Calculated properties

Within DFT (PBE), CdFeTe2 (space group P-4m2) (+3% biaxial strain in the (001) plane) is found to have a relative change in the (001) interplanar spacing of -4.075 %.